DFT results

When Cd5Zn3Se6Te2 (R3m, No. 160) is calculated with PET-MAD-S 1.6 (machine-learned potential), the bulk elastic modulus is 48 GPa.
We ran rVV10 on C10H10Br6IN2P (C2/m, No. 12) and found that its ΔEf is -0.20 eV atom⁻¹.
We ran PBEsol+SOC on URhIn (P-62m, No. 189) (+1.5% biaxial strain in the (0001) plane) and found that its density of states N(E) averaged over approximately EF ± 0.2 eV is 1.896 states/eV per atom, its maximum local spin moment is 1.418 Bohr magnetons and its max. abs. orbital moment on a single atom is 2.004 Bohr magnetons.
When V5Pt3 (P-4m2) is calculated with PBEsol, the ΔEf is -0.45 eV atom⁻¹.
We ran BLYP on Ru12Al2Ga (I4/m, No. 87) (remark: doubtful: it includes the strain energy of another functional's geometry) and found that its ΔEf is -0.01 eV atom⁻¹.
We ran r2SCAN on Pd5Cu4 (I4/mmm, No. 139) (+1% biaxial strain in the (100) plane) and found that its volume per atom is 13.6 Å^3/atom.
We ran PBEsol on MnFeCo2Ni4 (Pmm2, No. 25) and found that its magnetic moment per atom is 1.36 μB/atom.
When Fe2N (P-3m1, No. 164) is calculated with PET-OMat-S (machine-learned potential), the ΔE relative to P-31m is 110.8 meV atom⁻¹.
When ordered Cd0.125Hg0.875Te (C2/m, No. 12) (at 2 GPa) is calculated with PET-MAD-S 1.6 (machine-learned potential), the volume per atom is 27.4 Å^3/atom.
We ran PBEsol+DMFT on CoGeOS (P4/nmm, No. 129) and found that its maximum dynamically screened moment of a d shell in the paramagnetic state is 0.477 Bohr magnetons, its instantaneous d-shell moment (maximum over sites) is 1.576 Bohr magnetons and its quasiparticle mass enhancement is 1.804.
When ordered InAs0.25Sb0.75 (I-42m, No. 121) is calculated with CAM-B3LYP, the calculated E_gap is 2.10 eV.
We ran PBEsol on RhB2 (Pmmn, No. 59) and found that its volume per atom is 9.1 Å^3/atom.
We ran PBEsol on SrFeRuO6 (P312) (remark: doubtful) and found that its magnetic moment per atom is 0.00 μB/atom.
When rosiaite (PbSb2O6) (at 7.5 GPa) is calculated with PBEsol, the direction-averaged hole mass mh (harmonic mean) is 0.691 m0.
We ran r2SCAN on TaPt2 (Fd-3m, No. 227) (on the lattice of TaCo2) and found that its density of states N(E) averaged over approximately EF ± 0.2 eV is 0.685 states/eV per atom, its GH is 305.4 GPa, its Hill-averaged Young's modulus is 811.2 GPa, its C11 is 1072 GPa, its C12 is 642.7 GPa and its C44 is 386.9 GPa.
We ran LDA on YLuLa2O6 (P-3m1, No. 164) and found that its CBM effective mass is 0.47 m0.
We ran optPBE-vdW on NbPtGa (P-62m) and found that its density of states N(E) averaged over approximately EF ± 0.2 eV is 0.693 states/eV per atom.
We ran PBEsol on CaInBr3 (Pnma, No. 62) and found that its volume per atom is 31.6 Å^3/atom.
We ran HISS on Co2Pd2Fe (I4mm, No. 107) and found that its density of states N(E) averaged over approximately EF ± 0.2 eV is 0.378 states/eV per atom, its spin polarization P close to the Fermi level is -52.85 % and its maximum local spin moment is 3.382 Bohr magnetons.
When Co3Pt7 (C2/m, No. 12) is calculated with MACE-MPA-0 (machine-learned potential), the ΔEf is -0.07 eV atom⁻¹.
When Ge2H6Zn (P21/c, No. 14) is calculated with r2SCAN+D3(BJ), the volume per atom is 13.2 Å^3/atom.
We ran r2SCAN on Ti3Rh2Cu2Al (Pmm2, No. 25) (+2.4% biaxial strain in the (001) plane, other dimensions held) (remark: doubtful: two programs disagree under PBEsol) and found that its strain energy per atom is 13.91 meV atom⁻¹.
We ran HSE06 on V2RuNi3 (P4/mmm) and found that its ΔEf is 0.05 eV atom⁻¹.
We ran HSEsol on TiHf2VO8 (C222) (on the lattice of TiHf2NbO8) and found that its magnetic moment per atom is 0.08 μB/atom.
We ran GLLB-SC on Ruddlesden-Popper Ba2ZrO4 (I4/mmm, No. 139) (+4.5% shear strain between [001] and [100]) (remark: doubtful) and found that its CBM effective mass is 0.64 m0.
We ran r2SCAN on Co3PdNi4 (C2/m) (-1% biaxial strain in the (100) plane) and found that its density of states N(E) averaged over approximately EF ± 0.2 eV is 0.862 states/eV per atom, its spin polarization P close to the Fermi level is -70.44 % and its maximum local spin moment is 1.955 Bohr magnetons.
When Sc4AuAg2Al (R-3m) is calculated with HSE06, the ΔEf is -0.51 eV atom⁻¹.
As measured, ZnSe (F-43m) has a band gap of 2.7 eV (p-type). When zinc blende ZnSe (+3.6% shear strain between [110] and [001]) is calculated with HSE06, the calculated smallest direct gap is 2.228 eV, the strain energy per atom is 3.731 meV atom⁻¹ and the shear stress is 1.433 GPa.
We ran PBEsol on PdCu3Au (Cm, No. 8) (at 12 GPa) and found that its volume per atom is 12.5 Å^3/atom.
We ran HSE06 on ScNb3C2P2 (P3m1) and found that its density of states N(E) averaged over approximately EF ± 0.2 eV is 0.194 states/eV per atom.
We ran PBEsol on CrFe5Al2 (I4/mmm, No. 139) and found that its C13 is 178.0 GPa, its C33 is 316.1 GPa, its C44 is 154.6 GPa, its maximum local spin moment is 2.243 Bohr magnetons, its MAE (positive for easy axis) is -0.002 meV atom⁻¹ and its K_MCA (> 0 for an easy axis) is -0.024 MJ/m³.
When BaCoRh4P2 (Immm, No. 71) is calculated with PET-OMat-S (machine-learned potential), the bulk elastic modulus is 135 GPa.